Calculated properties

According to RPBE//r2SCAN+rVV10, the reaction O-H* + ZrBr4 → O-ZrBr3* + HBr (first ligand exchange) on hydroxylated (-111) surface of monoclinic ZrO<sub>2</sub>, bearing 4.5 bridging OH groups per square nanometre (1.33 nm² supercell) (remark: r2SCAN+rVV10 missed its lab check on barriers) has a barrier height referenced to the adsorbed state of 0.69 eV, a transition-state energy relative to the separated reactants of -0.04 eV, a reverse activation energy from an intermediate of 0.74 eV and an overall activation energy, largest rise from any state to a later one, with desorption included of 0.69 eV. At the r2SCAN on HSE06 geometries level, the (Y<sub>Al</sub>–Y<sub>Al</sub>) defect complex in α-Al<sub>2</sub>O<sub>3</sub> (charge -1, spin 1/2, about C1 symmetry, nucleus: Al with 6 O at 1.79 to 2.05 Å, 4.91 Å from the atom with the most spin) (remark: the isotropic part lacks core polarization) shows a ²⁷Al isotropic hyperfine coupling constant of 49.1 MHz and a ²⁷Al anisotropic hyperfine constant b (A∥ = a + 2b) of 1.91 MHz. At the harmonic transition-state theory on r2SCAN+rVV10//rev-vdW-DF2 level, the reaction CH3C(CH2)NCHCHN* → CH2C(CH2)NCHCHN* + H* on Al-terminated NiAl(100) (remark: the same calculation in rev-vdW-DF2 missed its lab check on barriers) shows a log10 of the forward rate constant in s⁻¹ at 200 °C of 2.4, a log10 of the forward rate constant in s⁻¹ at 300 °C of 4.2, a log10 of the forward rate constant in s⁻¹ at 400 °C of 5.5 and a 300 °C reverse rate constant per site at unit coverages, log10(k/s⁻¹) of -1.8. According to RPBE-D3(0) on r2SCAN+rVV10 geometries, a single NO molecule on freestanding graphene with a pore formed by removing one six-carbon ring and capping each of the 6 edge atoms with one H (translocation transition state) has a total m<sub>spin</sub> of 1 Bohr magnetons. According to DD-RSH-CAM, the N<sub>O</sub> defect in B-Ta<sub>2</sub>O<sub>5</sub> (8f position, CN = 2 (Ta), average neighbour distance 1.92 Å) (remark: this charge state isn't settled) has a closest nitrogen–oxygen distance, charge state +4 of 1.28 Å and a N off-site displacement, q = +4 of 1.93 Å. At the ωB97M-V/SMD//B3LYP-D4 level, the aqueous cleavage of the Ge-O bond of GeF3-OSi(OH)3 (a cluster model of a silicate of Ge) by HF with H3O⁺ (3 further explicit waters, etchant at 1 mol/L, its parts already together, associative path) (remark: this method missed its lab check) shows a Gibbs free energy of association of the separated reactants into the reactant complex at 25 °C of 21.2 kJ mol⁻¹, a Gibbs energy change from the separated reactants to the first intermediate (adduct) at 25 °C of -18.3 kJ mol⁻¹, a Gibbs free energy change ΔG on going from the separated reactants to the second TS (Ge–O bond formation) at 25 °C of -1.7 kJ mol⁻¹, a Gibbs free energy of the second intermediate (adduct) relative to the separated reactants at 25 °C of -27.1 kJ mol⁻¹, a G(TS3, H transfer) − G(isolated reactants) at 25 °C of -24.7 kJ mol⁻¹ and a G<sub>rel</sub> of the 3rd intermediate (adduct, T = 25 °C, zero at isolated reactants) of -31.6 kJ mol⁻¹. At the rev-vdW-DF2 level, (CH3)2NNH2 adsorbed on Ru(0001) precovered with 1.3 dmpd per nm² (1.59 nm² cell, dmpd: 2,4-dimethylpentadienyl) (remark: this method missed its lab check on clean surfaces; the clean surface's cell may differ in width) shows a ΔΔE_ads vs. clean surface (positive = weaker binding) of 0.29 eV. At the r2SCAN+rVV10 level, Pbcn-phase HfO<sub>2</sub> with Cr substituting 12.5% of the cations, compensated by O vacancies at 3.12% of O sites (unstressed, disorder represented by a single Hf<sub>28</sub>Cr<sub>4</sub>O<sub>62</sub> quasirandom cell) shows a Cr effective coordination number of 5.2, a mean Cr bond length of 1.962 Å, a Hf effective coordination number of 5.7, a mean Hf bond length of 2.076 Å, an O effective coordination number of 2.9 and a mean O bond length of 2.061 Å. At the hybrid DFT (HSE06) level, the W<sub>i</sub> defect in rhombohedral LaAlO<sub>3</sub> [R-3c] (remark: a lower state may be missing; spin-orbit coupling matters here, and is left out; less sure for a partly filled d or f shell; r2SCAN misplaces the host's 4f levels; the host's gap may be too narrow; the guest may have taken a host atom's site; this method missed its lab check) shows a (4+/5+) thermodynamic transition level above the valence band edge of 2.77 eV, a (4+/5+) thermodynamic transition level below the conduction band edge of 2.71 eV, a (2+/4+) thermodynamic transition level above the valence band edge of 2.91 eV and a (2+/4+) thermodynamic transition level below the conduction band edge of 2.57 eV. According to r2SCAN+rVV10, Ge(111):H (one H per top Ge atom) after 0.8 nm⁻² of the H is displaced by Br (1.25 nm² supercell) (remark: from a provisional projection) has an avg. ICOHP (Ge–Ge back bonds, intact), before modification, surface Ge binding 1 added Br of -5.29 eV and a mean ICOHP of the intact Ge–Ge back bonds after modification, for surface Ge bonded to 1 added Br of -5.28 eV. At the rev-vdW-DF2 level, CH<sub>3</sub>O adsorbed on PF<sub>3</sub>-precovered Rh(111) with 3.0 PF<sub>3</sub> per nm² (supercell area of 1.01 nm²) shows a nearest surface Rh distance from adsorbate O of 2.10 Å, a length of the C–H bond in the adsorbed state of 1.10 Å and a length of the C–O bond in the adsorbed state of 1.44 Å. According to r2SCAN+rVV10, a gain peak (mostly the O-H stretch of weakly hydrogen-bonded OH bonded to Si; the higher in wavenumber of 2 such) in the infrared difference spectrum (after less before, reacting groups only, field normal to the surface, 20 cm-1 line width) of the step O-SiMe3* + [AlMe2(OiPr)]2 → O-Al2Me3(OiPr)2* + SiMe4 (earlier: SiMe3(NMe2) binds at O-H and loses NMe2 as HNMe2) on low-cristobalite SiO<sub>2</sub>(101) (single-silanol coverage: 4.9 nm⁻²) (1.6 nm² surface cell) (remark: such values missed their lab check in r2SCAN+rVV10; the product may have lower forms) has a harmonic vibrational frequency of 3747 1/cm.